Within PBEsol, a random distribution of Al on the Rh sublattice of metallic rhodium in Fm-3m (concentration of 5.8 per 100 host sites) is found to have an electronic density of states at the Fermi energy, N(E<sub>F</sub>) of 1.2 states/(eV atom).
Within RPBE on rescaled r2SCAN geometries, a freestanding 0.67 nm (111) film of niobium metal in Im-3m (7 monolayers) (remark: functionals differ widely on its moments) is found to have an electronic density of states at the Fermi energy, N(E<sub>F</sub>) of 1.16 states/(eV atom).
A freestanding [111]-oriented nanowire, 0.95 nm in diameter, of aluminum in Fm-3m (31 atoms per period) was studied in r2SCAN, where its electronic density of states at the Fermi energy, N(E<sub>F</sub>) equals 0.641 states/(eV atom).
Within PBEsol on rescaled r2SCAN geometries, a free-standing 0.67 nm thick (111) film of Ir in Fm-3m (3 atomic layers, with 7.8 F atoms/nm² adsorbed in an ordered layer on the top face) is found to have a N(E<sub>F</sub>) per atom of the conductor of 1.05 states/(eV atom).